{"compound": "PdSiSe3", "space_group": "C2/m", "system": "-1% uniaxial strain along [100]", "method": "HSE06", "calculated VBM–CBM gap [eV]": 1.8}
{"compound": "selenium dioxide", "space_group": "P42/mbc, No. 135", "method": "GW (G₀W₀@r2SCAN)", "calculated VBM–CBM gap [eV]": 5.5}
{"compound": "SiSn", "space_group": "P3m1, No. 156", "method": "LDA", "calculated VBM–CBM gap [eV]": 0.5}
{"compound": "Ni4Au3In3", "space_group": "P2/m, No. 10", "method": "HISS", "calculated VBM–CBM gap [eV]": 0.0}
{"compound": "BaSrPb2Te4", "space_group": "P2/m, No. 10", "method": "LDA", "calculated VBM–CBM gap [eV]": 1.4}
{"compound": "Pb3Si3N8", "space_group": "P-6, No. 174", "system": "under biaxial strain of -0.8% in the (0001) plane", "method": "PBEsol", "remark": "doubtful: the gap is so narrow that the bands may be crossed or inverted", "calculated VBM–CBM gap [eV]": 0.1}
{"compound": "MnNi2Ga", "space_group": "P4/mmm", "method": "HISS", "calculated VBM–CBM gap [eV]": 0.0, "observed": "MnNi2Ga (phase not stated): band gap = 0 eV (metallic, no gap)"}
{"compound": "LuSiO", "space_group": "R-3m, No. 166", "method": "HSE06", "calculated VBM–CBM gap [eV]": 1.3}
{"compound": "VNi2Te6", "space_group": "C2/m", "system": "at 6 GPa", "method": "HSE12s", "calculated VBM–CBM gap [eV]": 0.0}
{"compound": "Nb", "space_group": "Im-3m", "system": "+1.6% biaxial strain in the (110) plane, other dimensions held", "method": "HISS+SOC", "calculated VBM–CBM gap [eV]": 0.0, "observed": "unstrained Nb (Im-3m): band gap = 0 eV (a metal, no gap)"}
{"compound": "PbCuF4", "space_group": "C2/m, No. 12", "method": "HSE06", "calculated VBM–CBM gap [eV]": 3.9}
{"compound": "Nb3Fe8Zn", "space_group": "P3m1, No. 156", "method": "HISS", "remark": "not the ground state", "calculated VBM–CBM gap [eV]": 0.0}
{"compound": "Sr2Zn4GeSi3", "space_group": "P-4m2", "method": "HSE06", "calculated VBM–CBM gap [eV]": 0.0}
{"compound": "Ca2CuF8", "space_group": "C2/m, No. 12", "system": "ε_biax = +3% in the (010) plane, all other strains zero", "method": "PBEsol", "calculated VBM–CBM gap [eV]": 0.0}
{"compound": "PbZn4S3Se2", "space_group": "Imm2, No. 44", "method": "r2SCAN", "calculated VBM–CBM gap [eV]": 1.3}
{"compound": "KZnN3O6", "space_group": "R3, No. 146", "method": "HSE06", "calculated VBM–CBM gap [eV]": 4.0}